compound  case  theory  Wiberg bond order (WBO) of the zirconium–oxygen bond to the leaving group  IAO atomic charge at the Zr centre [e]  IAO-derived partial atomic charge on the O being displaced [e]  Zr-F Wiberg bond order (new bond)
intermediate in the aqueous cleavage of the Zr-O bond of Zr(OH)3-OZr(OH)3 (a cluster model of ZrO2) by HF with H3O⁺  3 further explicit waters, etchant at 1 mol/L, its parts already together, a path on which the metal first binds the new group; at this point: with the bond whole and a new group other than water on the metal  ωB97M-V/SMD//B3LYP-D4  0.46  1.78  -0.81  0.68